Calculated properties

crystal & symmetry & case & method & remark & result & measured \\
\hline
LiNbO3-type ZnGeO3 & R3c & - & DFT-PBEsol & - & formation energy -1.6 eV/atom & - \\
monoclinic calcium carbide-III & - & - & DFT-PBEsol & - & static dielectric constant 9 & - \\
Sc4InAlN6 & Amm2 & - & hybrid DFT (HSE06) & - & formation energy -1.5 eV/atom & - \\
Ni3PdCd8 & Pm-3m, No. 221 & - & MACE-MPA-0 (machine-learned potential) & - & formation energy 0.0 eV/atom & - \\
ZrHf2B6 & P6/mmm, No. 191 & - & r²SCAN+D3(BJ)-ATM & - & formation energy -1.1 eV/atom & - \\
K2NiF4-type Ba2ZrO4 & - & shear strain of +6.75% between the [110] and [001] directions & rigid-ion Morse (force field) & - & energy relative to the unstrained cell 7.338 meV/atom; shear stress 2.089 GPa & - \\
HgS (mercury sulfide) & Pmmn, No. 59 & using the HgSe cell parameters & PBEsol0 & - & calculated band gap 1.4 eV & unstrained HgS (α (trigonal)): band gap 2.0 eV \\
ordered Cd0.25Zn0.75S0.75Se0.25 & R3m, No. 160 & shear strain of +4.5% between the [0001] and [11-20] directions & B3PW91 & - & calculated band gap 2.6 eV & - \\
SrMn2Sb2 & I4/mmm & at 0.5 GPa & DFT (r2SCAN) & - & lattice constant a 4.317 Å; lattice constant c 14.07 Å; density 5.587 g/cm³; mean distance to the nearest neighbour 2.898 Å; mean distance from the Sb site to its 4 nearest neighbours 2.731 Å & - \\
La2Y2Sn2O & I4/mmm, No. 139 & - & DFT (r2SCAN) & - & phonon-limited resistivity at 300 K 144 μΩ cm & - \\
Ti3Ru2CoAl3 & P-62m & - & hybrid DFT (HSE06) & without LO-TO splitting & highest zone-center phonon frequency 381 cm-1 & - \\
SnCl3 & C2/m, No. 12 & 2 GPa & r²SCAN+D3(BJ) & doubtful: the cells may differ in a second way, such as a distortion that only some of them made, so their differences needn't come from the stated change & calculated band gap 2.8 eV & - \\